Calculations on ZrW₃Si₄ [Pmm2, orthorhombic] (shear strain of +4.5% between the [001] and [010] directions) with rSCAN yield a near-Fermi-level density of states (DOS, window half-width ≈ 0.2 eV) of 0.381 states/eV per atom.
Calculations on TaNb3CN3 [Pmm2] (+1% uniaxial strain along [001], other dimensions held) with PBE yield a near-Fermi-level density of states (DOS, window half-width ≈ 0.2 eV) of 0.378 states/eV per atom, a strain energy per atom of 1.876 meV/atom and a uniaxial stress σ (positive in tension) of 5.228 GPa.
Calculations on BiSb [Fm-3m, cubic] with PBE (remark: doubtful) yield a near-Fermi-level density of states (DOS, window half-width ≈ 0.2 eV) of 0.228 states/eV per atom.
With AM05, we obtain for TiVGe₂Si₂ [F222, orthorhombic] (at the lattice parameters of TiTaGe₂Si₂) a near-Fermi-level density of states (DOS, window half-width ≈ 0.2 eV) of 0.381 states/eV per atom.
Calculations on AuAg3 [Cmmm] (+1.2% shear strain between [010] and [100]) with PBE yield a near-Fermi-level density of states (DOS, window half-width ≈ 0.2 eV) of 0.292 states/eV per atom, a strain energy per atom of 0.245 meV/atom and a stress in shear of 0.429 GPa.
With LDA, we obtain for ZrTi₂Zn₂Sn₂ [Fmmm, orthorhombic] (-1% equibiaxial strain in (010)) (remark: doubtful: the average over energy may be far from the value at the Fermi level itself, and can even change the other way) a near-Fermi-level density of states (DOS, window half-width ≈ 0.2 eV) of 0.686 states/eV per atom.
With PBE, we obtain for L21 FeCo₂In (uniaxial strain ε = -2% along [111]) (remark: doubtful) a near-Fermi-level density of states (DOS, window half-width ≈ 0.2 eV) of 0.330 states/eV per atom and a spin polarisation in the vicinity of the Fermi level of 23.41 %.
With PBE, we obtain for CoPtNi [P3m1] a near-Fermi-level density of states (DOS, window half-width ≈ 0.2 eV) of 1.143 states/eV per atom, an average vF of 3.354 10⁵ m/s, a spin polarisation in the vicinity of the Fermi level of -69.43 % and a largest atomic spin magnetic moment of 1.850 Bohr magnetons.
With r²SCAN+D4, we obtain for CuS [P42/mmc] (-1.5% uniaxial strain along [110]) a near-Fermi-level density of states (DOS, window half-width ≈ 0.2 eV) of 0.382 states/eV per atom, an average vF of 6.338 10⁵ m/s, a strain energy per atom of -0.040 meV/atom and a uniaxial stress σ (positive in tension) of 0.041 GPa.
Calculations on NaAgGa₈ [C2/m, monoclinic] with PBEsol (remark: doubtful) yield a near-Fermi-level density of states (DOS, window half-width ≈ 0.2 eV) of 0.268 states/eV per atom.
Calculations on HfTa3N4 [R-3m] with revPBE yield a near-Fermi-level density of states (DOS, window half-width ≈ 0.2 eV) of 0.358 states/eV per atom.
Calculations on ZrTaTi₂Si₄ [Pmmm, orthorhombic] with r2SCAN yield a near-Fermi-level density of states (DOS, window half-width ≈ 0.2 eV) of 0.503 states/eV per atom.